Calculated properties

Calculations on an O atom (bonded to 3 In; 3.43 Å from the defect) at an O vacancy holding two H (charge 0; as two H on metals; the missing O was bonded to 3 In and 1 Ga; nearest metals In at 2.1 Å, Ga at 2.2 Å, In at 2.3 Å, In at 2.4 Å and In at 3.3 Å) in a-InGaO (In:Ga = 3:1) with r2SCAN (remark: such values missed their lab check; a learned potential made the glass) yield a ¹⁷O QCC (C_Q) of 4.03 MHz and an EFG asymmetry parameter η of 0.42. Calculations on an O atom (bonded to 3 In and 1 Ga; 3.27 Å from the defect) at an O vacancy (charge 0; the missing O was bonded to 3 In and 1 Zn; nearest metals In at 1.9 Å, In at 2.2 Å, Zn at 2.5 Å, In at 2.6 Å and Ga at 3.2 Å) in amorphous In-Ga-Zn oxide (In:Ga:Zn = 4:1:1) with HSE06 on r2SCAN geometries (remark: such values missed their lab check; a learned potential made the glass; the sign means little, as η is near 1) yield a ¹⁷O QCC (C_Q) of 2.20 MHz. Calculations on an O atom (bonded to 1 In and 3 Zn; 3.44 Å from the defect) at an O vacancy holding two H (charge +2; as one H on metal and a hydroxyl; the missing O was bonded to 2 In and 2 Zn; nearest metals Zn at 1.9 Å, In at 2.4 Å, Zn at 2.7 Å, In at 2.7 Å and Zn at 3.1 Å) in a-InZnO (In:Zn = 1:2) with r2SCAN (remark: such values missed their lab check; a learned potential made the glass) yield a ¹⁷O QCC (C_Q) of -1.02 MHz and an EFG asymmetry parameter η of 0.69. With LAK on r2SCAN geometries, we obtain for an O atom (bonded to 2 Ga and 2 Zn; 3.70 Å from the defect) at an O vacancy (charge +2; the missing O was bonded to 1 Ga and 3 Zn; nearest metals Zn at 2.0 Å, Zn at 2.5 Å, Zn at 2.8 Å, Zn at 2.8 Å and Ga at 3.0 Å) in amorphous In-Ga-Zn oxide (In:Ga:Zn = 1:3:6) (remark: such values missed their lab check; a learned potential made the glass; includes a lasting rearrangement of the glass) a ¹⁷O QCC (C_Q) of 1.06 MHz. With LAK on r2SCAN geometries, we obtain for an O atom (bonded to 2 In and 1 Ga; 3.15 Å from the defect) at two interstitial H from a split H2 (charge 0; as one H on metal and a hydroxyl; the metals nearest to either H are Zn at 1.6 Å, Zn at 1.9 Å, Ga at 2.3 Å, Zn at 2.5 Å and In at 2.7 Å) in amorphous In-Ga-Zn oxide (In:Ga:Zn = 3:1:2) (remark: such values missed their lab check; a learned potential made the glass; includes a lasting rearrangement of the glass) a ¹⁷O QCC (C_Q) of 3.46 MHz. With LAK on r2SCAN geometries, we obtain for an O atom (bonded to 2 In and 1 Zn; 3.34 Å from the defect) at an O vacancy holding two H (charge 0; as one H on metal and a hydroxyl; the missing O was bonded to 3 In; nearest metals In at 2.0 Å, In at 2.2 Å, In at 2.3 Å, Zn at 3.0 Å and In at 3.2 Å) in amorphous InGaZnO4 (remark: such values missed their lab check; a learned potential made the glass; includes a lasting rearrangement of the glass) a ¹⁷O QCC (C_Q) of 2.71 MHz. With HSE06 on r2SCAN geometries, we obtain for an O atom (bonded to 2 Ga and 1 Zn; 2.78 Å from the defect) at an O vacancy (charge 0; the missing O was bonded to 1 Ga and 3 Zn; nearest metals Zn at 1.7 Å, Zn at 1.8 Å, Zn at 1.9 Å, Ga at 3.0 Å and Zn at 3.2 Å) in a-GaZnO (Ga:Zn = 1:2) (remark: such values missed their lab check; a learned potential made the glass; includes a lasting rearrangement of the glass; the sign means little, as η is near 1) a ¹⁷O QCC (C_Q) of 5.35 MHz. Calculations on an O atom (bonded to 1 In, 2 Ga and 1 Zn; 3.67 Å from the defect) at interstitial H (charge -1; as H on metal; nearest metals Ga at 1.9 Å, Ga at 2.0 Å, In at 2.0 Å, Zn at 2.6 Å and In at 3.3 Å) in amorphous In-Ga-Zn oxide (In:Ga:Zn = 2:3:1) with LAK on r2SCAN geometries (remark: such values missed their lab check; a learned potential made the glass; usually not the lowest form at this charge) yield a ¹⁷O QCC (C_Q) of 3.77 MHz. Calculations on an O atom (bonded to 2 In, 1 Ga and 1 Zn; 2.92 Å from the defect) at an O vacancy holding one H (charge +1; as H on metal; the missing O was bonded to 2 In and 2 Zn; nearest metals In at 1.9 Å, Zn at 2.0 Å, Zn at 2.2 Å, In at 3.0 Å and Ga at 3.0 Å) in amorphous In-Ga-Zn oxide (In:Ga:Zn = 1:1:4) with HSE06 on r2SCAN geometries (remark: such values missed their lab check; a learned potential made the glass) yield a ¹⁷O QCC (C_Q) of -1.82 MHz. With r2SCAN with semicore states, we obtain for an O atom (bonded to 4 In at 2.10 to 2.39 Å) in a-InZnO (In:Zn = 5:1) (pristine, quenched model 6) (remark: such values missed their lab check; a learned potential made the glass) a ¹⁷O QCC (C_Q) of -4.24 MHz. With r2SCAN, we obtain for an O atom (bonded to 3 Ga; 3.84 Å from the defect) at an O vacancy holding one H (charge +1; as H on metal; the missing O was bonded to 1 In and 2 Ga; nearest metals Ga at 1.7 Å, In at 2.1 Å, Ga at 2.3 Å, Ga at 3.2 Å and Ga at 3.4 Å) in a-InGaO (In:Ga = 1:5) (remark: such values missed their lab check; a learned potential made the glass) a ¹⁷O QCC (C_Q) of 6.70 MHz and an EFG asymmetry parameter η of 0.26. With LAK on r2SCAN geometries, we obtain for an O atom (bonded to 2 Ga and 1 Zn; 2.71 Å from the defect) at interstitial H (charge -1; as H on metal; nearest metals Ga at 1.5 Å, Ga at 2.6 Å, Ga at 2.8 Å, Ga at 3.1 Å and Zn at 3.1 Å) in a-GaZnO (Ga:Zn = 2:1) (remark: such values missed their lab check; a learned potential made the glass; usually not the lowest form at this charge; includes a lasting rearrangement of the glass) a ¹⁷O QCC (C_Q) of 5.71 MHz. Calculations on an O atom (bonded to 3 In and 1 Ga at 1.83 to 2.65 Å) in amorphous phase of In-Ga-Zn-O with 5:1:6 cation stoichiometry (pristine, quenched model 5) with LAK on r2SCAN geometries (remark: such values missed their lab check; a learned potential made the glass) yield a ¹⁷O QCC (C_Q) of 3.27 MHz. With LAK on r2SCAN geometries, we obtain for an O atom (bonded to 3 In; 2.87 Å from the defect) at interstitial H (charge -1; as H on metal; nearest metals In at 1.8 Å, In at 1.9 Å, Zn at 2.7 Å, Zn at 3.4 Å and In at 3.4 Å) in amorphous phase of In-Ga-Zn-O with 5:1:3 cation stoichiometry (remark: such values missed their lab check; a learned potential made the glass; usually not the lowest form at this charge; includes a lasting rearrangement of the glass) a ¹⁷O QCC (C_Q) of 3.55 MHz. Calculations on an O atom (bonded to 3 Ga; 3.80 Å from the defect) at an O vacancy (charge +2; the missing O was bonded to 2 Ga and 1 Zn; nearest metals Ga at 2.1 Å, Ga at 2.5 Å, Zn at 2.6 Å, Ga at 2.9 Å and Ga at 3.3 Å) in a-GaZnO (Ga:Zn = 5:1) with r2SCAN (remark: such values missed their lab check; a learned potential made the glass; includes a lasting rearrangement of the glass) yield a ¹⁷O QCC (C_Q) of 5.33 MHz and an EFG asymmetry parameter η of 0.27. With LAK on r2SCAN geometries, we obtain for an O atom (bonded to 1 In and 2 Ga; 3.51 Å from the defect) at interstitial H (charge +1; as a hydroxyl; nearest metals Zn at 2.3 Å, In at 2.6 Å, Ga at 2.8 Å, Zn at 2.9 Å and Ga at 2.9 Å) in amorphous phase of In-Ga-Zn-O with 1:3:2 cation stoichiometry (remark: such values missed their lab check; a learned potential made the glass; includes a lasting rearrangement of the glass) a ¹⁷O QCC (C_Q) of 4.58 MHz. With HSE06 on r2SCAN geometries, we obtain for an O atom (bonded to 2 In and 2 Zn; 3.06 Å from the defect) at an O vacancy holding two H (charge +2; as one H on metal and a hydroxyl; the missing O was bonded to 3 In and 1 Zn; nearest metals Zn at 1.8 Å, In at 2.2 Å, In at 2.3 Å, In at 2.8 Å and In at 3.0 Å) in amorphous In-Zn oxide (In:Zn = 1:1) (remark: such values missed their lab check; a learned potential made the glass) a ¹⁷O QCC (C_Q) of 3.50 MHz. Calculations on an O atom (bonded to 3 In; 3.00 Å from the defect) at interstitial H (charge -1; as a hydroxyl; nearest metals In at 2.7 Å, In at 2.8 Å, Zn at 2.9 Å, In at 3.2 Å and In at 3.3 Å) in amorphous phase of In-Ga-Zn-O with 10:1:1 cation stoichiometry with r2SCAN (remark: such values missed their lab check; a learned potential made the glass; it may ionize in a larger cell; metals trap two of the electrons, and in HSE06 such forms are almost never as stable as charge +1) yield a ¹⁷O QCC (C_Q) of 4.02 MHz and an EFG asymmetry parameter η of 0.55. Calculations on an O atom (bonded to 3 In and 1 Zn; to 4 In without the defect; 3.33 Å from the defect) at an O vacancy holding one H (charge -1; as H on metal; the missing O was bonded to 3 In; nearest metals In at 1.9 Å, In at 2.0 Å, In at 2.7 Å, Zn at 3.0 Å and Zn at 3.1 Å) in a-InZnO (In:Zn = 2:1) with LAK on r2SCAN geometries (remark: such values missed their lab check; a learned potential made the glass; it may ionize in a larger cell; metals trap two of the electrons, and in HSE06 such forms are almost never as stable as charge +1) yield a ¹⁷O QCC (C_Q) of 2.63 MHz. Calculations on an O atom (bonded to 3 In and 1 Zn at 1.93 to 2.26 Å) in amorphous phase of In-Ga-Zn-O with 3:1:1 cation stoichiometry (pristine, quenched model 5) with r2SCAN with semicore states (remark: such values missed their lab check; a learned potential made the glass; the sign means little, as η is near 1) yield a ¹⁷O QCC (C_Q) of -2.58 MHz. With LAK on r2SCAN geometries, we obtain for an O atom (bonded to 3 Ga; 2.78 Å from the defect) at an O vacancy holding one H (charge +1; as H on metal; the missing O was bonded to 1 In and 2 Ga; nearest metals Ga at 2.1 Å, In at 2.5 Å, Ga at 2.6 Å, Ga at 3.2 Å and Ga at 3.4 Å) in amorphous phase of In-Ga-Zn-O with 1:4:1 cation stoichiometry (remark: such values missed their lab check; a learned potential made the glass) a ¹⁷O QCC (C_Q) of 3.83 MHz. Calculations on an O atom (bonded to 4 Zn; 3.66 Å from the defect) at an O vacancy with one H 2.3 Å away (charge -1; as H on metal; the missing O was bonded to 1 Ga and 3 Zn; the metals nearest to the vacant site are Zn at 1.3 Å, Ga at 1.5 Å, Zn at 2.0 Å, Zn at 2.4 Å and Zn at 3.5 Å) in a-GaZnO (Ga:Zn = 1:5) with r2SCAN (remark: such values missed their lab check; a learned potential made the glass; metals trap two of the electrons, and in HSE06 such forms are almost never as stable as charge +1) yield a ¹⁷O QCC (C_Q) of 2.42 MHz and an EFG asymmetry parameter η of 0.66. With LAK on r2SCAN geometries, we obtain for an O atom (bonded to 1 In and 2 Ga; to 1 In and 3 Ga without the defect; 1.88 Å from the defect) at an O vacancy (charge +2; the missing O was bonded to 1 In and 2 Ga; nearest metals Ga at 2.0 Å, Ga at 2.3 Å, In at 2.5 Å, Ga at 2.9 Å and Ga at 3.1 Å) in a-InGaO (In:Ga = 1:2) (remark: such values missed their lab check; a learned potential made the glass) a ¹⁷O QCC (C_Q) of 5.01 MHz. With LAK on r2SCAN geometries, we obtain for an O atom (bonded to 2 In and 1 Ga; 2.91 Å from the defect) at an O vacancy (charge +2; the missing O was bonded to 3 In; nearest metals In at 2.3 Å, In at 2.6 Å, Ga at 2.9 Å, In at 3.3 Å and Ga at 3.4 Å) in a-InGaO (In:Ga = 2:1) (remark: such values missed their lab check; a learned potential made the glass; the sign means little, as η is near 1) a ¹⁷O QCC (C_Q) of -4.68 MHz. With r2SCAN, we obtain for an O atom (bonded to 3 Ga; 1.96 Å from the defect) at an O vacancy holding one H (charge +1; as H on metal; the missing O was bonded to 3 Ga; nearest metals Ga at 1.7 Å, Ga at 2.1 Å, Ga at 2.3 Å, Ga at 3.3 Å and Ga at 3.3 Å) in amorphous-phase Ga2O3 (remark: such values missed their lab check; a learned potential made the glass) a ¹⁷O QCC (C_Q) of 5.04 MHz and an EFG asymmetry parameter η of 0.53. Calculations on an O atom (bonded to 1 Ga and 2 Zn; to 2 Ga and 2 Zn without the defect; 3.39 Å from the defect) at interstitial H (charge +1; as a hydroxyl; nearest metals Ga at 2.3 Å, Zn at 2.4 Å, Zn at 2.5 Å, Ga at 2.7 Å and Ga at 2.8 Å) in a-GaZnO (Ga:Zn = 1:1) with LAK on r2SCAN geometries (remark: such values missed their lab check; a learned potential made the glass) yield a ¹⁷O QCC (C_Q) of 4.35 MHz. With r2SCAN, we obtain for an O atom (bonded to 1 In and 3 Zn; 2.59 Å from the defect) at an O vacancy with one H 3.9 Å away (charge -1; as H on metal; the missing O was bonded to 1 In and 3 Zn; the metals nearest to the vacant site are Zn at 1.5 Å, Zn at 1.7 Å, Zn at 1.8 Å, Zn at 2.6 Å and Zn at 2.9 Å) in a-InZnO (In:Zn = 1:3) (remark: such values missed their lab check; a learned potential made the glass; metals trap two of the electrons, and in HSE06 such forms are almost never as stable as charge +1) a ¹⁷O QCC (C_Q) of -2.31 MHz and an EFG asymmetry parameter η of 0.89. With HSE06 on r2SCAN geometries, we obtain for an O atom (bonded to 1 In, 1 Ga and 1 Zn; 2.74 Å from the defect) at an O vacancy holding two H (charge 0; as two H on metals; the missing O was bonded to 1 Ga and 2 Zn; nearest metals Ga at 1.9 Å, Zn at 1.9 Å, Zn at 2.1 Å, Zn at 3.1 Å and Ga at 3.3 Å) in amorphous phase of In-Ga-Zn-O with 1:1:2 cation stoichiometry (remark: such values missed their lab check; a learned potential made the glass) a ¹⁷O QCC (C_Q) of 5.85 MHz. Calculations on an O atom (bonded to 3 In at 2.09 to 2.16 Å) (the lower in coupling of 2 such) in amorphous-phase In2O3 (pristine, quenched model 7) with LAK on r2SCAN geometries (remark: such values missed their lab check; a learned potential made the glass; the sign means little, as η is near 1) yield a ¹⁷O QCC (C_Q) of -3.01 MHz. With r2SCAN, we obtain for an O atom (bonded to 2 In and 1 Ga; 2.83 Å from the defect) at an O vacancy holding two H (charge +2; as one H on metal and a hydroxyl; the missing O was bonded to 3 In and 1 Ga; nearest metals In at 2.0 Å, In at 2.2 Å, Ga at 2.4 Å, In at 2.8 Å and In at 3.8 Å) in amorphous In-Ga oxide (In:Ga = 1:1) (remark: such values missed their lab check; a learned potential made the glass) a ¹⁷O QCC (C_Q) of 5.25 MHz and an EFG asymmetry parameter η of 0.51.